BiO2 (C2/c), +3% strain along the [001] axis, no transverse cell relaxation by r2SCAN => average nearest-neighbor distance 2.115 Å, shortest O–neighbor distance in the first coordination shell 2.097 Å, d_max from O to its first coordination shell 2.352 Å
MoB (I41/amd), +1.6% biaxial strain in the (100) plane, other dimensions held by r2SCAN => average nearest-neighbor distance 2.108 Å, shortest Mo–neighbor distance in the first coordination shell 2.332 Å, d_max from Mo to its first coordination shell 2.557 Å
Mg4HgZnTe6 (P3m1), at the lattice parameters of Cd4HgZnTe6 by HSE06 => average nearest-neighbor distance 2.797 Å, mean distance d_avg of the 4 nearest atoms from the Mg site 2.821 Å
LaScGa2 (P4/mmm), +1% uniaxial strain along [001], other dimensions held by r2SCAN => average nearest-neighbor distance 3.006 Å, shortest La–neighbor distance in the first coordination shell 3.287 Å, d_max from La to its first coordination shell 3.597 Å
WVSiGe (Pmm2), at the lattice parameters of WTiSiGe by r2SCAN => average nearest-neighbor distance 2.592 Å, mean distance d_avg of the 12 nearest atoms from the V site 2.807 Å
YTiAl4 (F-43m), on the lattice of YScAl4 by r2SCAN => average nearest-neighbor distance 2.877 Å, mean distance d_avg of the 16 nearest atoms from the Ti site 3.232 Å
SrCa5O6 (C2/m), -1.5% biaxial strain in (001), no Poisson relaxation by r2SCAN => average nearest-neighbor distance 2.355 Å, shortest Sr–neighbor distance in the first coordination shell 2.470 Å, d_max from Sr to its first coordination shell 2.476 Å
Ga2CO (R-3m), on the lattice of Al2CO by r2SCAN => average nearest-neighbor distance 1.952 Å, Ga-site bond distance averaged over the first neighbor shell 2.023 Å
Ga2BAlN3Sb (Pm), at the lattice parameters of Ga2BAlN3As by r2SCAN => average nearest-neighbor distance 1.809 Å, mean distance d_avg of the 2 nearest atoms from the Sb site 2.182 Å
MgFePt2 (P4/mmm), +1% biaxial strain in (001), no Poisson relaxation by r2SCAN => average nearest-neighbor distance 2.694 Å, shortest Mg–neighbor distance in the first coordination shell 2.786 Å, d_max from Mg to its first coordination shell 2.881 Å
Zr3NiO (Cmcm), +2% biaxial strain in (001), no Poisson relaxation by r2SCAN => average nearest-neighbor distance 2.395 Å, shortest Ni–neighbor distance in the first coordination shell 2.681 Å, d_max from Ni to its first coordination shell 2.712 Å
YCdCu (I4mm), at the lattice parameters of YAgCu by r2SCAN => average nearest-neighbor distance 2.859 Å, mean distance d_avg of the 14 nearest atoms from the Cd site 3.139 Å